First-principles data

When TiO2 (α-PbO2 prototype, 8 f.u.) with 1 Ca-for-Ti and 2 Ta-for-Ti substitutions (lowest arrangement found, stress-free) is calculated with DFT (PBEsol) (remark: the same calculation in r2SCAN+rVV10 missed its lab check; functionals give different forms of the α-PbO2-type cell; these methods wrongly put other TiO2 phases below rutile; the α-PbO2-type cell's phonons weren't tested), the energy relative to the rutile phase is -41.4 meV per formula unit. We ran DFT (PBEsol) on anatase TiO2 with 1 Er for Ti and 1 interstitial H in 8 formula units (lowest arrangement found, stress-free) (remark: the same calculation in r2SCAN+rVV10 missed its lab check; these methods wrongly put other TiO2 phases below rutile) and found that its energy relative to the rutile phase is -42.2 meV per formula unit.